First-principles data

Q: What does r²SCANh give for cubic double perovskite PSN?
A: The volume per atom is 13.3 Å^3/atom.

Task: estimate the r2SCAN meta-GGA result for GdLu5Al2C2 [P4/mmm].
Answer: density ρ 8.56 g cm⁻³, signed distance to the hull of all other phases (positive above) 7 meV/atom, atomisation energy per atom 5.35 eV per atom and DOS(E_F) 0.11 per eV per atom

Task: estimate the HSE06 hybrid DFT result for Pb2ZnF6 [Imm2].
Answer: theoretical VBM–CBM gap 5.96 eV

Task: estimate the r2SCAN meta-GGA result for MgCd₂In₂ [I4/mmm, #139].
Answer: density ρ 6.95 g cm⁻³, signed distance to the hull of all other phases (positive above) 27 meV/atom, atomisation energy per atom 1.76 eV per atom and DOS(E_F) 0.34 per eV per atom

Task: estimate the DFT (PBE) result for Na₄CoO₄ [P4̄2₁c, #114].
Answer: theoretical VBM–CBM gap 0.76 eV

Task: estimate the r2SCAN meta-GGA result for MnFe₃B₂ [Fmm2, #42].
Answer: maximum magnetic moment on an individual atom 2.63 μ_B, magnetization 2.01 T, abs(P(E_F)) 25 % and ferromagnetic stabilization energy relative to the lowest competing magnetic order 85 meV per magnetic atom

Task: estimate the r2SCAN meta-GGA result for TaIr₂Ge₂ [Pnnm, #58].
Answer: net spin moment 0.00 μ_B/atom

Q: What does r2SCAN meta-GGA give for Li₇Rh [Fmm2, #42]?
A: The formation enthalpy is 0.00 eV per atom.

Task: estimate the PET-OMat, Reuss's bound at 300 K (on a structure that the potential relaxed and DFT didn't) result for FeNbO4 [C2/m].
Answer: MLIP-predicted bulk modulus (Reuss average) at 300 K 149 GPa

Q: What does r²SCAN+rVV10 give for BaYCuSe₃ [Cmcm, #63]?
A: The bulk modulus is 53 GPa.

Q: What does r2SCAN meta-GGA give for Co3Ni3Pt2 [R-3m]?
A: The density ρ is 12.89 g cm⁻³, the signed distance to the hull of all other phases (positive above) is 22 meV/atom, the atomisation energy per atom is 5.02 eV per atom and the DOS(E_F) is 0.84 per eV per atom.

Task: estimate the r²SCAN+rVV10 result for KBeH3 [P212121].
Answer: net spin moment 0.00 μ_B/atom